Simulation summary

| compound | symmetry | system | functional | electron work function [eV] |
|---|---|---|---|---|
| ScPtP | Pnma | (210) surface | DFT (r2SCAN) | 3.96 |